Simulation summary

Within GGA-PBEsol, Yb$_2$NiPdSb$_2$ (P$\bar{4}$m2, No. 115) (lattice fixed to that of Yb$_2$PdPtSb$_2$) (remark: doubtful: the cells may be in different spin or electronic states, so their differences needn't come from the stated change) is found to have an incompressibility of 65 GPa.
SrAg4Ge3 (P4/mmm) was studied in MACE-MPA-0 (machine-learned potential), where its incompressibility equals 61 GPa.
Within r²SCAN, Na$_2$GeMoN$_4$ (I$\bar{4}$, No. 82) is found to have an incompressibility of 81 GPa.
Within MACE-MPA-0+D3(BJ) (machine-learned potential), MgZn4Se4Te (R3m) is found to have an incompressibility of 55 GPa.
Nb$_2$TaVGe$_2$ (Immm, No. 71) was studied in r²SCAN, where its incompressibility equals 189 GPa.
Within MACE-MPA-0 (machine-learned potential), La$_3$Sn$_4$Ge$_2$ (C2/m, No. 12) is found to have an incompressibility of 54 GPa.
Within Stillinger-Weber (force field), HgZnSeTe (R3m, No. 160) is found to have an incompressibility of 53 GPa.
Sr$_2$CdF$_6$ (Cmce, No. 64) was studied in SevenNet-0 (machine-learned potential), where its incompressibility equals 56 GPa.